DFT results

When a surface Mo atom (bonded to H and 10 Mo, and to 2 C of the adsorbate; 0.1 Å above the adsorbate-free surface's top heavy atom) beside intact adsorbed butanal on clean (110) surface of molybdenum (adsorbed at an areal density of 0.89/nm²) is calculated with r2SCAN+rVV10, the bond length Mo-H is 2.04 Å, the shortest bond length Mo-Mo is 2.71 Å, the longest bond length Mo-Mo is 3.20 Å, the shortest bond length Mo-C (to the adsorbate) is 2.35 Å and the longest bond length Mo-C (to the adsorbate) is 2.58 Å.